1. SnGeC14 [P-4m2]: MACE-MPA-0 (machine-learned potential) V/N 7.4 Å3/atom